K2HfS3 (C2/m, #12), gap: HSE06, wavelength: 589, thickness: 500
functional: DFT-r2SCAN
computed Kane energy parameter of the lowest vertical band-to-band transition: 0.07 eV

ZrSnCl6 (P-31c, #163), gap: HSE06, wavelength: 589, thickness: 500
functional: DFT-r2SCAN
computed Kane energy parameter of the lowest vertical band-to-band transition: 1.29 eV

CsAuTe (Pmma, #51), gap: HSE06, wavelength: 589, thickness: 500
functional: r2SCAN+rVV10
computed Kane energy parameter of the lowest vertical band-to-band transition: 0.04 eV

NaLi2MoF6 (R3, #146), gap: HSE06, wavelength: 589, thickness: 500
functional: r2SCAN+U
computed Kane energy parameter of the lowest vertical band-to-band transition: 0.02 eV

scheelite SrWO4 (I41/a), gap: HSE06, wavelength: 589, thickness: 500
functional: DFT-r2SCAN
computed Kane energy parameter of the lowest vertical band-to-band transition: 0.00 eV

B2O3 (Fdd2, #43), gap: HSE06, wavelength: 589, thickness: 500
functional: DFT-r2SCAN
computed Kane energy parameter of the lowest vertical band-to-band transition: 0.15 eV

TlHg2GaSe4 (I222), gap: HSE06, wavelength: 589, thickness: 500
functional: DFT-r2SCAN
computed Kane energy parameter of the lowest vertical band-to-band transition: 0.64 eV

Tl2Ba2Se3 (R-3m, #166), gap: HSE06, wavelength: 589, thickness: 500
functional: r2SCAN+rVV10
computed Kane energy parameter of the lowest vertical band-to-band transition: 0.84 eV

Bi4Se3S3 (P21/m), gap: HSE06, wavelength: 589, thickness: 500
functional: r2SCAN+rVV10
computed Kane energy parameter of the lowest vertical band-to-band transition: 0.16 eV